Computed values

When the (100) Zn8Ir surface (I4/mmm) (4.1-Å-thick slab) is calculated with PBEsol, the work function is 4.10 eV.

We ran HSE06 on the (100) Ti3WC4 surface (I4/mmm) (8.6-Å-thick slab) and found that its work function is 3.90 eV.

When the (10-11) Zr5C4 surface (R-3m) (11.5-Å-thick slab) is calculated with PBEsol, the work function is 3.33 eV.

When the (11-20) V2NbC2 surface (R-3m) (9.0-Å-thick slab) is calculated with HSE03, the work function is 3.58 eV.

When the (100) IrMgGe surface (P4/nmm) (6.1-Å-thick slab) is calculated with HSE06, the work function is 4.41 eV.

When the (10-11) Cu2LaP2 surface (P-3m1) (12.1-Å-thick slab) is calculated with r2SCAN+rVV10, the work function is 4.08 eV.

We ran PBEsol on the (010) Zr3HfN2 surface (Amm2) (15.2-Å-thick slab) and found that its work function is 3.36 eV.

We ran HSE06 on the (11-20) surface of YGaGe (P3m1) (8.2 Å film) and found that its work function is 4.16 eV.

We ran LDA on the (110) NiNb surface (P4/mmm) (3.8-Å-thick slab) and found that its work function is 4.23 eV.

When the (10-10) D019 InTi3 surface (P63/mmc) (5.1-Å-thick slab) is calculated with LDA, the work function is 4.06 eV.

When a (0001) film of MgGa2 (about 10 Å thick) is calculated with TASK, the work function is 4.59 eV.

We ran HSE06 on the (110) Ir2TaZr surface (P4/mmm) (6.3-Å-thick slab) and found that its work function is 4.16 eV.